Relaxed structures from a DFT study of a free-standing 0.29 nm thick (110) film of Ta2Si (I4/mcm); 3 atomic layers, both faces Ta-terminated and cut 0.75 Å above the next Si layer

They can include metastable forms, forms that only their symmetry keeps from distorting, and reference structures, such as a clean host or a free molecule. Many lattices were held, and may come from another functional.

A film (2 Si and 2 Ta atoms), relaxed in PBEsol:
4
Lattice="5.0425 0 0 -2.5071 4.3751 0 0 0 16.5" pbc="T T F"
Ta 3.181 1.106 7.708
Si 0.659 1.106 8.051
Si 1.927 3.293 8.327
Ta -0.594 3.293 8.684

A film (2 Si and 2 Ta atoms), relaxed in r2SCAN:
4
Lattice="5.0425 0 0 -2.5071 4.3751 0 0 0 16.5" pbc="T T F"
Ta 3.181 1.106 7.697
Si 0.659 1.106 8.053
Si 1.927 3.293 8.327
Ta -0.594 3.293 8.694

A film (2 Si and 2 Ta atoms, net moment 0.4 μB), relaxed in r2SCAN:
4
Lattice="5.0425 0 0 -2.5071 4.3751 0 0 0 16.5" pbc="T T F"
Ta 3.18 1.106 7.699
Si 0.659 1.106 8.103
Si 1.928 3.293 8.273
Ta -0.594 3.293 8.696
